Computed values

PET-OMAD-S (machine-learned potential) gives SnPtS2Se2 (C2) (remark: doubtful: it relaxed to a cell whose proportions differ from the given one's by over 8%) a formation enthalpy of -0.18 eV atom⁻¹.
HSE06 gives a neutral As monovacancy (site 3 of 4) in As<sub>4</sub>Zr<sub>7</sub> (P-1, No. 2) (44-atom simulation cell, Zr-rich chemical potentials) (remark: doubtful: it includes the strain energy of another functional's geometry) a formation energy of 1.63 eV.
r2SCAN+D3(BJ) gives neutral antisite Te on the S sublattice (site 6 of 7) in ordered MoVS<sub>3.5</sub>Te<sub>0.5</sub> (P3m1, No. 156) (supercell size: 36 atoms) a DOS spin polarization near E<sub>F</sub> of -36.28 %, a net spin magnetic moment per cell of 5.567 μ_B and a largest single-site spin moment (m<sub>max</sub>) of 0.970 μ_B.
r2SCAN+D3(BJ) gives Mo3VSe7Te (Cm) a unit-cell parameter a of 11.60 Å, a b of 6.693 Å and a c of 6.697 Å.
r2SCAN gives ordered Cd<sub>0.25</sub>Hg<sub>0.25</sub>Zn<sub>0.5</sub>S<sub>0.75</sub>Se<sub>0.25</sub> (Cm, No. 8) a conduction-band effective mass of 0.13 mₑ.
HSE12s gives Ni<sub>2</sub>SiSr (100) (Pmmn, No. 59) (4.0 Å slab) a near-Fermi-level density of states (DOS, window half-width ≈ 0.2 eV) of 0.217 states/eV per atom.
HSE06 gives WC-type HfS (P-6m2) (remark: doubtful: it includes the strain energy of another functional's geometry) a formation enthalpy of -1.68 eV atom⁻¹.
PBEsol+DMFT gives C14 Fe<sub>2</sub>Hf a highest long-lived on-site d-electron moment in the paramagnetic (PM) phase of 0.935 μ_B, a maximum short-time (τ = 0) d-shell moment of 2.028 μ_B and a quasiparticle mass renormalization of 2.131.